At the Ziman's formula (on r2SCAN's electron-phonon coupling, with PBEsol's spin-orbit correction) level, TaMo (Cmmm) shows a rise of the phonon-limited resistivity with temperature at 300 K in r2SCAN, with any correction for spin-orbit coupling of 0.369 % per K.

According to DFT (r2SCAN), ordered Hf0.25Zr0.75O2 (I-42m) has a density of 7.14 g/cm³, an energy above competing phases of 32 meV/atom and a cohesive energy of 7.57 eV/atom.